Simulation summary

Pd(i) in MgZnO2 [Pmc21] (atomically ordered alloy, growth limit most favourable to defect formation, palladium chemical potential of 0 eV measured from the element) was studied in r²SCAN with HSE06 band edges (remark: a lower state may be missing; an unsure finite-size correction; not checked against measurements), where its defect formation energy at the valence band maximum (q = +3) equals 0.13 eV and its defect formation energy at the valence band maximum (q = +2) equals 0.65 eV.
Within r²SCAN ΔSCF on r²SCAN+rVV10 geometries, a Pd atom (in a molecule with no bond to the surface; bonded to 4 O) of intact adsorbed Pd(acac)2 on α-cristobalite SiO2(101) slab with single (Q3) silanols at a coverage of 4.9 nm⁻² (0.61 nm⁻² coverage) (remark: not checked against measurements; less sure for a transition metal in a compound) is found to have a core-level Pd 3d5/2 binding-energy shift (relative to Pd bonded to 4 O in gaseous Pd(acac)2) of 0.72 eV, an initial-state part of the Pd 3d5/2 shift (relative to Pd bonded to 4 O in gaseous Pd(acac)2) of 1.22 eV and a final-state (screening) part of the Pd 3d5/2 shift (relative to Pd bonded to 4 O in gaseous Pd(acac)2) of -0.50 eV.
An O atom (in ClMoO2; bonded to Mo) of reacted MoO2Cl2 (split into ClMoO2 (on O and Zn) and Cl (on Zn)) on bare wurtzite ZnO(10-10) (coverage 0.75 per nm²) was studied in PBEsol ΔSCF on r²SCAN+rVV10 geometries (remark: not checked against measurements; other products may be lower), where its O 1s core-level shift (CLS) from the line of O bound to Mo in gas-phase MoO2Cl2 equals -2.58 eV.
Within r²SCAN+rVV10, a single Ga adatom on bare RuAl(110) (remark: this method missed its lab check on barriers; the program warned about an electronic state; the slab's magnetism may be an artefact) is found to have an E_a for hopping along the fast-diffusion direction of 0.627 eV and a ΔE_hop, second easiest direction of 0.910 eV.
Within RPBE//r²SCAN+rVV10, the reaction OMe* → H2C=O* + H* (ligand's decomposition on a metal; following MeOH → OMe* + H) on bare Ta(110) surface (slab model with a 1.23 nm² lateral cell) (remark: not checked against measurements) is found to have a reaction energy of -0.12 eV and a reaction energy to the product, at the best site found of -0.46 eV.
Within ωB97X-D3(BJ), the gas-phase silylation ScCl3 + Si2Cl6 → Sc(SiCl3)Cl2 + SiCl4 is found to have a molar activation entropy from infinitely separated reactants along the singlet reaction path at 1 bar and 298 K of -190.4 J/(mol K) and a zero-point vibrational energy contribution to the enthalpy of activation from separated reactants along the singlet path of 3.0 kJ mol⁻¹.
a shorted capacitor of polar (Pca21) Hf0.5Zr0.5O2 (001) on Ti-ended TiN(111) and under Ta-ended TaN(111) (8 cation planes thick, ordered alloy, rock-salt TiN and rock-salt TaN strained to fit the film, abrupt single-domain model, polarization counted from cubic fluorite, polarized away from the top interface, planes counted from the interface that the polarization points away from) was studied in r²SCAN+rVV10 (remark: not checked against measurements; an electrode reconstructed; the film became distorted at an interface), where its DOS at the Fermi level in cation layer 7 equals 0.058 per eV per cation and its DOS at the Fermi level in cation layer 8 equals 0.31 per eV per cation.
Within r2SCAN, an O atom (bonded to 2 In and 1 Ga; 3.10 Å from the defect) at interstitial H (charge +1; as a hydroxyl; nearest metals Ga at 2.4 Å, Ga at 2.5 Å, Ga at 2.9 Å, Ga at 2.9 Å and In at 3.4 Å) in amorphous In-Ga-Zn-O (In:Ga:Zn = 2:3:1) (remark: not checked against measurements; a learned potential made the glass; without the cell's charged background, about 0.2 eV higher per unit of positive charge; with the core hole its sign may differ) is found to have an O 1s binding energy shift in the initial-state approximation, relative to the O mean in the pristine film of -0.55 eV and a ΔE_B(O 1s, initial state) with respect to the same site in the defect-free cell of -0.21 eV.
GaN(0001) with every outermost Ga singly capped (OH:H2O = 3:1), after adsorptive uptake of 3.8 HF nm⁻² (periodic surface cell, 1.05 nm² in area) was studied in r²SCAN+rVV10 (remark: a rebuilt layer, which a real surface needn't reach; the polar slab has an unscreened field; the starting surface has a lower form), where its q_N from Bader analysis, averaged over surface N with 1 bonded added H, after modification equals -1.49 e, its mean N–Ga back-bond length before modification, for back bonds that stay intact, surface N bonded to 1 of the added H equals 1.937 Å and its final mean length of surviving N–Ga back bonds at surface N coordinated by 1 added H equals 1.944 Å.
a near-interface V_Si at SiO2/relaxed Si0.5Ge0.5(001) (3.3 Å into Si0.5Ge0.5 from interface no. 2, site having 2 Ge and 2 Si atoms as bonding partners) was studied in HISS (remark: one site in one model; a nearby site is lower; a lower state of another sort isn't counted; the same calculation in HSE06 missed its lab check), where its trap energy E_T − E_V for the -1/-2 transition, with respect to the Si0.5Ge0.5 valence band equals 1.15 eV.
Within HSE06, the Al(B)–Be(B) center in h-boron nitride (at the measured lattice, charge +1, spin 1, about C1 symmetry, nucleus: Be with 3 N at 1.55 to 1.58 Å, part of the defect, 1.58 Å from the atom with the most spin) is found to have an isotropic part of the beryllium-9 hyperfine coupling tensor of 4.53 MHz, a ⁹Be dipolar HFC constant A_dip (A∥ = A_iso + 2A_dip) of -0.77 MHz, an e²qQ/h (⁹Be) of 2.20 MHz, an EFG asymmetry parameter η of 0.33, a N↑ − N↓ in the atom's Voronoi cell of 0.001 electrons and a PAW-sphere s spin population of the atom of -0.007 electrons.
K_i in amorphous Ta2N (atom relaxed after insertion at the largest voids, unweighted mean over sites) was studied in PBEsol on r²SCAN geometries (remark: the same calculation in r2SCAN missed its lab check; a learned potential made the glass; an estimate, as the glass settled further at some sites; single hops understate the barrier to diffusion), where its saddle-point solution energy of the lowest-barrier hop vs. bulk K equals 6.20 eV.
Within harmonic transition-state theory on RPBE//rev-vdW-DF2, the reaction Rh(acac)(cod)* → Rh(CH3C(O)CHC(CH2)O)(cod)* + H* on Rh(111) precovered with 5.1 O per nm² (1.57 nm² cell, acac: acetylacetonate, cod: 1,5-cyclooctadiene) (remark: any barrier to entering the layer is left out; may be too fast, as any rise to the separated fragments isn't counted) is found to have a log10 γ (reaction probability per gas-phase collision with the surface, no blocking by the layer, 300 °C) of -25.0.
A Ga atom (with a share of the trapped electrons; neighbours O at 1.88, 1.90 and 1.92 Å; nearest metal In at 2.58 Å; 1.55 Å from the defect) at an O vacancy with one H 4.2 Å away (charge -1; as H on metal; the missing O was bonded to 1 In and 3 Zn; the metals nearest to the vacant site are Ga at 1.5 Å, In at 1.8 Å, Zn at 2.5 Å, Zn at 2.6 Å and Zn at 3.3 Å) in amorphous In-Ga-Zn-O (In:Ga:Zn = 1:1:4) was studied in LAK on r²SCAN geometries (remark: such values missed their lab check; a learned potential made the glass; metals trap two of the electrons, and in HSE06 such forms are almost never as stable as charge +1), where its ⁷¹Ga quadrupole coupling constant (C_Q) equals -23.8 MHz and its EFG asymmetry parameter η equals 0.66.
Within r²SCAN + transition-state theory with a kT/h prefactor, a normal Si-O bond in the near-interface region of the SiO2/Si(001) stack (0.5 Å into the Si from interface 1, total charge 0, reaction: Si-O + H2O → Si-OH + H-O) (remark: one path at one site in one model; not checked against measurements) is found to have a log10 of the ZPE-corrected forward rate constant in s⁻¹ at 125 °C of -5.1, a log10 of the ZPE-corrected forward rate constant in s⁻¹ at 400 °C of 2.5, a log10 k_r (s⁻¹, ZPE-corrected, T = 125 °C) of 4.3 and a log10 k_r (s⁻¹, ZPE-corrected, T = 400 °C) of 8.0.
Within RPBE on rescaled r²SCAN geometries, a freestanding (111) thin film (t = 3.01 nm) of titanium aluminide [P4/mmm] (13-atomic-layer film, indexed in the four-atom cell setting) (remark: functionals differ widely on its moments) is found to have a maximum magnetic moment per atomic site of 0.91 Bohr magnetons, a minimum local magnetic moment (negative if antiparallel to the largest) of -0.09 Bohr magnetons and a sum of local magnetic moments per 26-atom cell of 1.96 Bohr magnetons.
The reaction Mg-O + H2 → Mg-H + H-O of one molecule with one Mg-O bond in MgSiO3 in the amorphous state (single 1.91 Å bond chosen for low E_TS, 5 O around the attacked Mg, 1 Si and 2 Mg around the leaving O, whose other bonds make 88° and 170° with this one) was studied in PBE0-D3(BJ) on r²SCAN+rVV10 geometries (remark: not checked against measurements; a learned potential made the glass; other bonds change too; the search is unsure in glasses with a metal), where its pre-reactive complex energy relative to the separated reactants (free molecule and empty glass) equals -0.09 eV.
Within r²SCAN+rVV10, a metal–ferroelectric–metal stack (P4mm PbTiO3 (001) film, VN (001) electrodes, short-circuited) (16 cation planes thick, ending in TiO2 below and PbO above, rock-salt VN strained to fit the film, abrupt single-domain model, polarized toward the top interface, at the interface that the polarization points away from) (remark: not checked against measurements; the electrode is strained by up to 5.3%) is found to have an area-normalised count of contacts from film oxygen to electrode vanadium of 13.3 per nm², a minimum d(O–V) across the interface (film O, electrode V) of 1.96 Å, an avg. contact length, film O to electrode V of 1.96 Å, an area-normalised count of contacts from film titanium to electrode nitrogen of 6.6 per nm², a minimum d(Ti–N) across the interface (film Ti, electrode N) of 2.25 Å and an avg. contact length, film Ti to electrode N of 2.25 Å.
An O vacancy (charge +1) in amorphous In-Ga-Zn oxide (In:Ga:Zn = 1:4:1) was studied in LAK on r²SCAN geometries (remark: not checked against measurements; a learned potential made the glass; such forms are almost never the stable ones; some sites may ionize in a larger cell), where its square root of the second central moment of the full In, Ga and H EPR hyperfine pattern (mean over 32 sites) equals 160.5 mT, its square root of the second central moment of the full In, Ga and H EPR hyperfine pattern, minimum over 32 sites equals 34.2 mT, its σ of the entire EPR pattern (In, Ga and H hfs), max of 32 sites equals 871.0 mT and its 1σ spread over 32 sites in the rms width of the full EPR spectrum due to In, Ga and H hyperfine splittings equals 187.2 mT.
Within transition-state theory on HSE06-D3(BJ)//r²SCAN+rVV10 with a CCSD(T) cluster correction, the reaction Si3H8(g) + H* → Si2H5* + SiH4(g) (exchange with a surface group; the molecule's Si atom gives one of its own H atoms to the leaving group, and takes the surface's) at a surface Si atom on hydrogen-terminated Si(111) surface (simulation box cross-sectional area: 1.15 nm2) (remark: not checked against measurements) is found to have a common logarithm of the reaction rate in s⁻¹ per open site under 1 Torr of reactant gas at 400 °C of -9.3, a common logarithm of the reaction rate in s⁻¹ per open site under 1 Torr of reactant gas at 600 °C of -6.7, a common logarithm of the reaction rate in s⁻¹ per open site under 1 Torr of reactant gas at 800 °C of -5.1, a common logarithm of the reaction rate in s⁻¹ per open site under 1 Torr of reactant gas at 1000 °C of -4.0, a log10(k_f/s⁻¹) at 400 °C starting from the adsorbed pre-reaction complex of -1.2 and a log10(k_f/s⁻¹) at 600 °C starting from the adsorbed pre-reaction complex of 1.8.
An O atom (bonded to 2 Ga and 1 Zn; 2.73 Å from the defect) at an O vacancy holding two H (charge +2; as one H on metal and a hydroxyl; the missing O was bonded to 2 Ga and 1 Zn; nearest metals Ga at 1.5 Å, Zn at 2.4 Å, Ga at 2.5 Å, Zn at 3.1 Å and Zn at 3.3 Å) in amorphous Ga-Zn oxide (Ga:Zn = 1:1) was studied in r2SCAN (remark: not checked against measurements; a learned potential made the glass; without the cell's charged background, about 0.2 eV higher per unit of positive charge; with the core hole its sign may differ), where its O 1s binding energy shift in the initial-state approximation, relative to the O mean in the pristine film equals 0.01 eV and its ΔE_B(O 1s, initial state) with respect to the same site in the defect-free cell equals -0.01 eV.
Within HSE06, N_i point defect near the SiO2-on-Si3N4 interface (3.1 Å from interface 1 on the a-Si3N4 side, q = +1: 1 N + 2 Si neighbours, q = -3: 3 Si neighbours) (remark: one site in one model; this method missed its lab check) is found to have a (-1/-3) charge transition level above the a-SiO2 VBM of 5.65 eV and an E_C − E_t (-1/-3, a-SiO2) of 1.82 eV.
the aqueous cleavage of the Zr-O bond of Zr(OH)F2-OZr(OH)3 (a cluster model of ZrO2) by H2O2 (keeping its O-O bond) (3 further explicit waters, etchant at 1 mol/L, a path on which the metal first binds the new group) was studied in LC-ωPBE-D3(BJ)/SMD//B3LYP-D4 (remark: this method missed its lab check; the change with temperature is unreliable; the metal has fewer neighbors than in many solids, so may react far more easily than its film; the metal may hold too few waters; ωB97M-V's barriers on metals are below measured ones; forms with a further bridge, which can be much lower, were left out), where its common logarithm of the transition-state theory (TST) rate per bond per second in 1 molar etchant at 80 °C equals 3.0.
Within r2SCAN, an O atom (bonded to 2 In and 1 Ga; 3.59 Å from the defect) at an O vacancy (charge +2; the missing O was bonded to 2 In and 1 Ga; nearest metals Ga at 2.0 Å, In at 2.1 Å, In at 2.5 Å, In at 3.0 Å and In at 3.2 Å) in amorphous indium gallium oxide with an atomic In:Ga ratio of 1:2 (remark: such values missed their lab check; a learned potential made the glass) is found to have a ¹⁷O quadrupolar coupling constant C_Q of 5.21 MHz and an EFG asymmetry parameter η of 0.25.
WBr5* → WBr4* + Br* on Cl-precovered, Si-terminated tetragonal WSi2(112) (6.4 Cl/nm²) (slab area 1.24 × 10⁻¹⁴ cm² per cell) was studied in optB88-vdW//rev-vdW-DF2 (remark: the same calculation in rev-vdW-DF2 missed its lab check on clean surfaces' barriers; the layer has a lower arrangement that the search missed; the surface itself rearranges; the layer rearranges into a higher form than its reference, and a lower one may exist; may include a further rebuilding of the surface; any barrier to entering the layer is left out), where its apparent activation energy relative to the gas-phase reactant equals -0.70 eV.
The etch step (*N)2(*NH)SiF + HCl(g) → (*N)(*NH)SiClF + *NH (HCl breaking the Si-N back bond (to *N)) on amorphous Si3N4 with 4.3 NH2 and 4.3 NH per nm² (at the Si that starts bonded to F at 1.61, N at 1.70, N at 1.78 and N at 1.82 Å, whose 1.78 Å bond breaks, 1.16 nm² cell) was studied in RPBE//r²SCAN+rVV10 (remark: r2SCAN+rVV10 missed its lab check on barriers; a higher saddle may lie on the way; a proton is already shared or passed in the adsorbed state; its edge-sharing tetrahedra may be unusually reactive; one patch of a glass that a learned potential made; one site of one small amorphous model; the saddle covers only part of the step; the surface is metastable, as it has a lower form), where its barrier height ΔE‡ above the adsorbed pre-reaction complex equals 1.41 eV.
Within PBEsol + non-self-consistent spin-orbit coupling on rescaled r²SCAN geometries, a freestanding (111) thin film (t = 3.11 nm) of iridium [Fm-3m] (14-atomic-layer slab, ordered F adsorption on the top side at a coverage of 7.8 × 10¹⁴ atoms/cm², conduction along [1-21] at 300 K) (remark: not checked against measurements) is found to have a conductance per unit width in the ballistic limit (Fermi energy shifted by -0.2 eV) of 57.0 G₀/nm, a conductance per unit width in the ballistic limit (Fermi energy shifted by -0.1 eV) of 57.9 G₀/nm, a conductance per unit width in the ballistic limit (Fermi energy shifted by +0.1 eV) of 56.8 G₀/nm and a conductance per unit width in the ballistic limit (Fermi energy shifted by +0.2 eV) of 56.0 G₀/nm.
One impact of a neutral 5 eV H atom on clean monoclinic HfO2(-111) surface (target at 0 K, bombarded at normal incidence, line of incidence 0.80 Å from O (1.2 Å below the surface) and 1.59 Å from Hf (1.2 Å below), depth zero at the highest host atom, negative on the vacuum side) was studied in r²SCAN molecular dynamics (remark: one trajectory, not a mean), where its distance between the projectile and the closest atom at time 235.2 fs equals 1.94 Å.
Within r2SCAN, an O atom (bonded to 1 In and 3 Zn; 3.64 Å from the defect) at an O vacancy (charge +2; the missing O was bonded to 1 In and 3 Zn; nearest metals Zn at 2.1 Å, Zn at 2.1 Å, In at 2.5 Å, Zn at 2.8 Å and In at 3.3 Å) in amorphous indium zinc oxide with an atomic In:Zn ratio of 1:3 (remark: such values missed their lab check; a learned potential made the glass) is found to have a ¹⁷O quadrupolar coupling constant C_Q of -2.70 MHz and an EFG asymmetry parameter η of 0.61.
a Si vacancy defect near the (001) Si/Si3N4 interface (site coordinated to 4 Si in the Si layer, 9.3 Å from interface 1, Fermi level at the top of the Si valence band, with respect to elemental Si) was studied in HISS (remark: one site in one model; not checked against measurements), where its formation energy of the +2 charge state equals 4.16 eV and its formation energy of the +1 charge state equals 4.13 eV.
Within r²SCAN ΔSCF on HSE06 geometries, a Ga atom (bonded to 1 H at 1.70 Å and 4 O at 1.88 to 1.95 Å; bonded to the added H; 0.8 Å into the amorphous InGaZnO4 from the interface) at an O vacancy with added 2 H (charge +2; 1.7 Å into the amorphous InGaZnO4 from the interface) in a stack of all-amorphous Al2O3-on-InGaZnO4 stack (remark: atoms' shifts narrowly missed their lab check; one small model of the interface) is found to have a Ga 2p BE shift vs. the same atom without the defect of 0.69 eV.
A freestanding (11-20) thin film (t = 0.65 nm) of molybdenum phosphide [P-6m2] (4 atomic layers thick, top surface covered by an ordered oxygen overlayer at 5.6 atoms nm⁻²) was studied in RPBE on rescaled r²SCAN geometries (remark: a lower magnetic state may have been missed; functionals differ widely on its moments), where its maximum magnetic moment per atomic site equals 0.14 Bohr magnetons, its minimum local magnetic moment (negative if antiparallel to the largest) equals -0.01 Bohr magnetons and its sum of local magnetic moments per 9-atom cell equals 0.18 Bohr magnetons.